DFT results

With HSE06+D3, we obtain for tetragonal lithium indate a formation energy from the elements of -1.88 eV atom⁻¹. Calculations on Bi4O7 [#2] with HSEsol yield a formation energy from the elements of -1.08 eV atom⁻¹.